DFT results

formula & symmetry & method & result \\
\hline
rhombohedral Y$_8$SbP$_3$Te$_4$ & R$\bar{3}$m, no. 166 & r2SCAN+rVV10 & interband contribution to ε$_2$ at 0.5 eV 21; interband contribution to ε$_2$ at 0.75 eV 4.7; interband contribution to ε$_2$ at 1 eV 3.5; interband contribution to ε$_2$ at 1.25 eV 4.4; interband contribution to ε$_2$ at 1.5 eV 5.5; interband contribution to ε$_2$ at 2 eV 5.4 \\
Au2Zn & Immm & r2SCAN meta-GGA & interband contribution to ε$_2$ at 3 eV 5.7; interband contribution to ε$_2$ at 5 eV 4.3 \\
trigonal Rh$_3$In$_2$Sn & P$\bar{3}$m1, no. 164 & r2SCAN meta-GGA & interband contribution to ε$_2$ at 3 eV 11; interband contribution to ε$_2$ at 5 eV 10 \\
orthorhombic La$_2$Co & Pnma, no. 62 & r2SCAN meta-GGA & interband contribution to ε$_2$ at 0.5 eV 49; interband contribution to ε$_2$ at 0.75 eV 30; interband contribution to ε$_2$ at 1 eV 29; interband contribution to ε$_2$ at 1.25 eV 26; interband contribution to ε$_2$ at 1.5 eV 27; interband contribution to ε$_2$ at 2 eV 25 \\
tetragonal Hf$_5$Rh$_3$ & P4/mmm, no. 123 & r2SCAN meta-GGA & interband contribution to ε$_2$ at 0.5 eV 59; interband contribution to ε$_2$ at 0.75 eV 40; interband contribution to ε$_2$ at 1 eV 33; interband contribution to ε$_2$ at 1.25 eV 32; interband contribution to ε$_2$ at 1.5 eV 29; interband contribution to ε$_2$ at 2 eV 20 \\
MgIn2Ga6 & P6/mmm & r2SCAN meta-GGA & interband contribution to ε$_2$ at 3 eV 4.2; interband contribution to ε$_2$ at 5 eV 1.5 \\
tetragonal MgPt$_9$Ga$_2$ & P4/mmm, no. 123 & r2SCAN meta-GGA & interband contribution to ε$_2$ at 3 eV 16; interband contribution to ε$_2$ at 5 eV 5.9 \\
monoclinic Pt$_3$IrTe$_8$ & C2/m, no. 12 & r2SCAN+rVV10 & interband contribution to ε$_2$ at 0.5 eV 23; interband contribution to ε$_2$ at 0.75 eV 28; interband contribution to ε$_2$ at 1 eV 36; interband contribution to ε$_2$ at 1.25 eV 31; interband contribution to ε$_2$ at 1.5 eV 29; interband contribution to ε$_2$ at 2 eV 25 \\